Crystal & Space group & Method & Remark & Enthalpy of formation [eV/atom] \\
\hline
Hf3ZrNb2N6 & P3m1 & r2SCAN & - & -1.72 \\
MgZn$_{3}$O$_{4}$ & R3m & revTPSS & doubtful: it includes the strain energy of another functional's geometry & -1.68 \\